First-principles data

formula	symmetry	functional	result
trigonal Ti3CN2	P-3m1	DFT-PBE	lowest zone-center optical phonon frequency (negative if imaginary) 168.2 1/cm
monoclinic NiFe4	C2/m	PET-OMat-S (machine-learned potential)	lowest zone-center optical phonon frequency (negative if imaginary) 122.2 1/cm
HfWTe8	P422	DFT-PBEsol	lowest zone-center optical phonon frequency (negative if imaginary) 52.61 1/cm
CsKBr2	R-3m	DFT-PBE	lowest zone-center optical phonon frequency (negative if imaginary) 55.20 1/cm; mean clamped-ion dielectric constant 2.520
rhombohedral GeSb2Se4	R3m	DFT (LDA)	lowest zone-center optical phonon frequency (negative if imaginary) 47.25 1/cm
GaAlPSb	R3m	PET-OMat-S (machine-learned potential)	lowest zone-center optical phonon frequency (negative if imaginary) 56.06 1/cm
In2Ga3As5	C2	PET-OMat-S (machine-learned potential)	lowest zone-center optical phonon frequency (negative if imaginary) 65.27 1/cm
rhombohedral CdPbSSe	R3m	PET-MAD-S 1.6 (machine-learned potential)	lowest zone-center optical phonon frequency (negative if imaginary) 26.48 1/cm